Calculations on Mo₃TiZr₂N₆ [P312] with r²SCAN+D3(BJ) yield a density of states within about 0.4 eV of the Fermi level of 0.331 states/eV per atom.
With rev-vdW-DF2, we obtain for W4Sn2Te7SSe4 [P1] a calculated band gap of 0.00 eV.
With MACE-MPA-0 (machine-learned potential), we obtain for a neutral Ge interstitial in ordered Sn₀.₁₈₇₅Ge₀.₄₃₇₅Si₀.₃₇₅ [R3m] (48-atom supercell, elemental reference states) a formation energy of 2.29 eV.
With MS0, we obtain for cotunnite hafnia a calculated widest gap near the Fermi level of 3.846 eV and a calculated gap between filled and empty levels of 3.846 eV. In experiments on HfO2 (monoclinic, P21/c), the band gap is 5.7 eV.
Calculations on the (110) surface of Ti2Ru5Al3 [P2/m] (5.5 Å film) with hybrid DFT (HSE06) yield a calculated band gap of 0.00 eV.
With PET-OMat-S (machine-learned potential), we obtain for ordered In₀.₅Al₀.₅Se [R3m] (remark: without LO-TO splitting) a highest zone-center phonon of 333 cm-1.
With DFT (r2SCAN), we obtain for a thin film exposing the (0001) face of Zn₆CuZr₂ (slab thickness of about 11 Å, surface indexed in the ordered cell) a density of states within about 0.2 eV of the Fermi level of 0.824 states/eV per atom.
Calculations on FeRhCaP₂ [F222] with SevenNet-l3i5 (machine-learned potential) yield a volume of 15.0 Å³/atom.
Calculations on a Bi dopant on a Ta site in L12 Ir₃Ta [Pm3̄m] (on 1 of 8 sublattice sites) with DFT-PBEsol yield a substitution energy of 4.23 eV.
With DFT (r2SCAN), we obtain for a neutral Hf monovacancy in a sheet of ZrHfS₂Te₂ (36-atom simulation cell) a height between the outermost atoms of 3.916 Å, a mean outward shift of the defect site's first shell of neighbours of 0.178 Å and a largest shift of a host atom of 0.483 Å.
With DFT (r2SCAN), we obtain for a Bi dopant on a Ta site in A15 SnTa₃ (on 1 of 24 sublattice sites) a density of states within about 0.4 eV of the Fermi level of 0.704 states/eV per atom.
Calculations on ordered Zr₀.₇₅Ti₀.₂₅N [I4/mmm] with hybrid DFT (HSE06) yield a calculated band gap of 0.00 eV.
With r²SCAN+D4, we obtain for the (001) surface of Sr5Ca2 [C2/m] (9.1 Å film) a work function of 2.50 eV.
With hybrid DFT (HSE06), we obtain for neutral interstitial H in AlBaP₂O₈ [P3̄m1] (36-atom supercell, elemental reference states) (remark: doubtful: it includes the strain energy of another functional's geometry) a formation energy of -2.38 eV.
Calculations on a (112̄0)-oriented SnBa₃N surface [P6₃/mmc] (7.6 Å thick film) with r²SCAN+SOC yield a density of states within about 0.2 eV of the Fermi level of 0.924 states/eV per atom.
With HISS, we obtain for a (100)-oriented ordered AlP₀.₆As₀.₄ surface [C2] (4.4 Å thick film) a work function of 4.85 eV.